Simulation summary

NiCO3 (nickelous carbonate) (space group R-3c) by DFT-PBEsol (remark: doubtful) => electron effective mass m* 5.31 mₑ
WNbO4 (space group Cmmm), uniaxial [100] strain of +1.5%, laterally clamped by DFT-PBEsol => DOS near EF (about ±0.2 eV) 0.482 states/eV per atom, strain energy 5.060 meV/atom, applied uniaxial stress (σ > 0 for tension) 9.758 GPa
NiAs-type chromium monoantimonide, relaxed from P63/mmc by revPBE => magnetic moment per atom 1.41 Bohr magnetons per atom
BiSnSbSe4 (space group R3m), uniaxial [0001] strain of +2%, laterally clamped by WC => DOS near EF (about ±0.2 eV) 0.387 states/eV per atom
AlGa2InO6 (space group Cm) by DFT-PBE => formation energy -2.03 eV per atom
Mo6SnS8 (space group R-3) by revTPSS (remark: doubtful) => DOS near EF (about ±0.4 eV) 0.465 states/eV per atom
AlGaN2 (space group P3m1), [11-20] axis strained uniaxially by -1% by DFT-HSE06 => calculated energy band gap 4.20 eV
selenospinel Rh2CuSe4, biaxially strained by +0.5% in the (110) plane by DFT-PBE (remark: doubtful: the average over energy may be far from the value at the Fermi level itself, and can even change the other way) => DOS near EF (about ±0.4 eV) 0.445 states/eV per atom
ZnPtNbY (space group Pm) by DFT-PBEsol => DOS near EF (about ±0.2 eV) 0.898 states/eV per atom, mean Fermi velocity ⟨vF⟩ 2.484 10⁵ m/s
Al3P2As (space group Imm2), fixed Ga3P2As cell by DFT-PBEsol => bulk elastic modulus 88 GPa
Ge3Si (space group P3m1) by GFN1-xTB (tight binding) => mean atomic volume 23.7 Å³ per atom
VTi2CN2 (space group C2/m), Immm site ordering by PET-MAD-S 1.6 (machine-learned potential) => mean atomic volume 9.4 Å³ per atom
fluorite-type nickel disilicide by DFT-PBEsol => lowest zone-center optical phonon frequency (negative if imaginary) 310.1 cm⁻¹
MgZn5O6 (space group Cm) by DFT-PBEsol => electron effective mass m* 0.19 mₑ
NiRuGeSi (space group Pm), (001) plane strained biaxially by -3%, remaining dimensions unchanged by DFT-PBEsol (remark: doubtful) => DOS near EF (about ±0.2 eV) 0.286 states/eV per atom
PdPtSi (space group Amm2), biaxially strained by +0.8% in the (001) plane by PET-MAD-S 1.6 (machine-learned potential) => mean atomic volume 14.5 Å³ per atom
PtPd5Ge3 (space group Amm2) by PET-OMAD-S (machine-learned potential) => mean atomic volume 14.8 Å³ per atom
Gd2Lu3Si3 (space group P63/mcm) by PBE+U => magnetic moment per atom 1.86 Bohr magnetons per atom
alpha-quartz SiO2 (space group P3221), +2% uniaxial strain along [1-100] by DFT-PBE => mean ε_trans -0.178 %
Cd6S5Se (space group P3m1) by PBE+rVV10L => hole effective mass (harmonic mean over directions) 0.339 mₑ
RbAlO2 (rubidium aluminate) (space group Fd-3m), biaxially strained by +1.6% in the (001) plane by DFT-PBEsol => ρ 3.654 g/cm3, mean nearest-neighbour (NN) spacing 2.131 Å, minimum first-shell distance around Rb 3.284 Å, first-shell Rb bond distance (max.) 3.495 Å, lattice strain perpendicular to the (001) planes -2.248 %
cubic perovskite lanthanum aluminium oxide by DFT-PBE (remark: doubtful: it includes the strain energy of another functional's geometry) => formation energy -3.23 eV per atom [measured: LaAlO3 (perovskite, R-3c): formation enthalpy -1801.6 kJ/mol (298 K)]
Ru2TaTi (space group P4/mmm) by MACE-MPA-0 (machine-learned potential) => Hill-averaged shear modulus GH 58.77 GPa, E_VRH 162.2 GPa, stiffness matrix element C11 324.5 GPa, stiffness matrix element C12 159.6 GPa, stiffness matrix element C13 203.1 GPa, stiffness matrix element C33 249.3 GPa
GeSn3O8 (space group Cmmm) by MACE-MPA-0 (machine-learned potential) => mean atomic volume 11.8 Å³ per atom